Calculated properties

EAM (force field) gives Al₆CuTi₂Pt₃ (Cmmm) (remark: doubtful: it relaxed to a cell whose proportions differ from the given one's by over 8%; without LO-TO splitting) an ω_max(Γ) of 314 cm-1.
MACE-MPA-0+D3(BJ) (machine-learned potential) gives AlAsSSe3 (P1) (remark: without LO-TO splitting) an ω_max(Γ) of 398 cm-1.
SevenNet-0 (machine-learned potential) gives Ru₃Hf₃GeSi₂ (P6̄2m) (remark: without LO-TO splitting) an ω_max(Γ) of 332 cm-1.
MACE-MPA-0 (machine-learned potential) gives CrNb₃Hf₂N₆ (P3m1) (remark: without LO-TO splitting) an ω_max(Γ) of 487 cm-1.
PET-OMat-S (machine-learned potential) gives MnCo3Ni2 (Amm2) (remark: without LO-TO splitting) an ω_max(Γ) of 284 cm-1.
PET-OMat-S (machine-learned potential) predicts that CdAgF₃ (Pm3̄m) (remark: without LO-TO splitting) has an ω_max(Γ) of 445 cm-1.
DFT (PBEsol) predicts that Ga₂B₂NAs₃ (Amm2) (remark: without LO-TO splitting) has an ω_max(Γ) of 678 cm-1.
SevenNet-l3i5 (machine-learned potential) gives Ga3As2Se (P-3m1) (remark: without LO-TO splitting) an ω_max(Γ) of 139 cm-1.
r2SCAN+D3(BJ) gives C₁₄H₄S₁₂ (P1̄) (at 2 gigapascals) (remark: without LO-TO splitting) an ω_max(Γ) of 3183 cm-1.
MACE-MPA-0 (machine-learned potential) predicts that TaFePb₂O₆ (P4/mmm) (remark: not the ground state; without LO-TO splitting) has an ω_max(Γ) of 671 cm-1.
r2SCAN meta-GGA gives Ca2LuPd7P3 (I-4m2) (remark: without LO-TO splitting) an ω_max(Γ) of 367 cm-1.
MACE-MPA-0 (machine-learned potential) gives TiAgGa (P63/mmc) (remark: without LO-TO splitting) an ω_max(Γ) of 223 cm-1.
MACE-MPA-0 (machine-learned potential) gives Co₂MgAsP (I4mm) (remark: without LO-TO splitting) an ω_max(Γ) of 369 cm-1.
rVV10 gives C₂F₆Hg₂O₆S₂ (P1̄) (remark: without LO-TO splitting) an ω_max(Γ) of 1174 cm-1.
PBEsol+D3(BJ) predicts that AuCs₂Sb (Cmcm) (remark: doubtful: it relaxed to a cell whose proportions differ from the given one's by over 8%; without LO-TO splitting) has an ω_max(Γ) of 199 cm-1.
SevenNet-0 (machine-learned potential) gives SnAu₂Ba₂ (C2/c) (remark: without LO-TO splitting) an ω_max(Γ) of 90 cm-1.
PET-OMat-S (machine-learned potential) gives Hf5TiC4N2 (C2/m) (remark: without LO-TO splitting) an ω_max(Γ) of 704 cm-1.
MACE-MPA-0 (machine-learned potential) predicts that Ga₃InAs₃Sb (R3m) (remark: without LO-TO splitting) has an ω_max(Γ) of 238 cm-1.
PET-OMat-S (machine-learned potential) predicts that Ru3CoPt2Ni2 (Pmmm) (remark: without LO-TO splitting) has an ω_max(Γ) of 236 cm-1.
rev-vdW-DF2 predicts that PtTe₂O₈ (C2/m) (remark: without LO-TO splitting) has an ω_max(Γ) of 835 cm-1.
PET-MAD-S 1.6 (machine-learned potential) gives WVCN (P3m1) (remark: without LO-TO splitting) an ω_max(Γ) of 674 cm-1.
PET-OMat-S (machine-learned potential) gives ReTa₈ (I4/mmm) (remark: without LO-TO splitting) an ω_max(Γ) of 156 cm-1.
PET-OMat-S (machine-learned potential) gives Ni₃RuV₂ (P4/mmm) (remark: without LO-TO splitting) an ω_max(Γ) of 265 cm-1.
PET-OMat-S (machine-learned potential) gives La2Ni3ZnSb4 (P-4m2) (remark: without LO-TO splitting) an ω_max(Γ) of 222 cm-1.